Ti2Cr (Cmcm), at 2 GPa
functional: r2SCAN meta-GGA
remark: without LO-TO splitting
ω_max(Γ): 284 1/cm

alpha-OsP₄
functional: PET-OMAD-S (machine-learned potential)
remark: without LO-TO splitting
ω_max(Γ): 504 1/cm

Al₂B₃N₅ (I4̄m2), at 4 GPa
functional: r2SCAN meta-GGA
remark: without LO-TO splitting
ω_max(Γ): 1157 1/cm

SrAu₂Zn (R3̄m)
functional: r2SCAN meta-GGA
remark: without LO-TO splitting
ω_max(Γ): 164 1/cm

Nb₆WZn (I4/mmm)
functional: HSE06 hybrid DFT
remark: without LO-TO splitting
ω_max(Γ): 232 1/cm

Pb₂Si₃C₃ (Pm)
functional: r2SCAN meta-GGA
remark: without LO-TO splitting
ω_max(Γ): 936 1/cm

In₇N₃As₃Sb (Imm2), ε_[001] = -1.6%, uniaxial
functional: DFT (PBEsol)
remark: without LO-TO splitting
ω_max(Γ): 486 1/cm

SrHfF6 (Fm-3m), on the lattice of CaHfF6
functional: DFT (PBEsol)
remark: without LO-TO splitting
ω_max(Γ): 707 1/cm

RbBa2O6At (R-3)
functional: HSE06 hybrid DFT
remark: without LO-TO splitting
ω_max(Γ): 669 1/cm

Rb2HOCl (P21/m)
functional: r²SCAN+D3(BJ)-ATM
remark: without LO-TO splitting
ω_max(Γ): 3774 1/cm

Li2SnGeS4 (I-42m)
functional: DFT (PBEsol)
remark: without LO-TO splitting
ω_max(Γ): 407 1/cm

CsScCdBr₆ (P312)
functional: DFT (PBEsol)
remark: without LO-TO splitting
ω_max(Γ): 253 1/cm

AgSn₄ (Ccce)
functional: HSE06 hybrid DFT
remark: without LO-TO splitting
ω_max(Γ): 145 1/cm

Ti2Rh (I4/mmm)
functional: HISS
remark: without LO-TO splitting
ω_max(Γ): 385 1/cm

In₇P₂As₂Sb₃ (R3m)
functional: DFT (PBEsol)
remark: without LO-TO splitting
ω_max(Γ): 296 1/cm

InSiP (R3m)
functional: DFT (PBEsol)
remark: without LO-TO splitting
ω_max(Γ): 461 1/cm